- BaMnWO6(11-20) surface in P312, 10.2 Å film: HSE06 hybrid DFT ionization energy 7.1 eV
- LaSeO in Cmce: vdW-DF2 (remark: doubtful) hole mass (harmonic mean over directions) 0.508 m_e
- Nb6Mo5Cu in Immm: PET-OMat-S (machine-learned potential) bulk modulus 199 GPa
- Mg2PN3 in Cmc21, Se substituting for P, 1 in 6: HSE06 hybrid DFT substitution energy 7.1 eV
- SrYAuSe3(010) surface in P21/m, 8.2 Å film: HSE12 theoretical band gap 3.2 eV
- AgGa6 in P4/mmm, neutral vacancy on the gallium sublattice (12-fold site), 28-atom cell: r2SCAN meta-GGA mean outward shift of the defect site's first shell of neighbours -0.089 Å, largest shift of a host atom 0.103 Å
- ScTiSi(001) surface in P4/nmm, 7.2 Å film: r2SCAN meta-GGA surface energy 1.1 J/m2
- LaAu2AgAl2 in P-3m1: DFT (PBEsol) lowest optical phonon at the zone centre (negative if imaginary) 67.51 cm⁻¹
- Hf2Ge in P-62m, neutral vacancy on the germanium sublattice (site 2 of 2), 27-atom cell: HSE06 hybrid DFT density of states within about 0.4 eV of the Fermi level 0.418 states/eV per atom
- Li5NBr2 in Immm: DFT (PBEsol) volume 17 Å³/atom
- YbCu2Si2, (100) film, about 8 Å thick, with Ag for the outermost Cu: SOGGA work function 4.3 eV
- ordered Mg0.25Cd0.75Te in P-43m, sulfur replacing tellurium, 1 in 16: r2SCAN+D3(BJ) substitution energy -0.6 eV